Calculated properties

[r2SCAN] the 180° domain wall on (110) in polar orthorhombic (Pca21) Hf0.5Zr0.5O2, with the tetragonal pattern kept and the polar layers shifted by half a cell, cations ordered in planes that alternate along a (remark: not checked against measurements): wall energy = 362.9 mJ/m², barrier for the whole wall to move one step (with oxygen staying in its cation tetrahedron) = 23.4 mJ/m², change in polarization across the wall (with oxygen staying in its cation tetrahedron) = 103.9 μC/cm²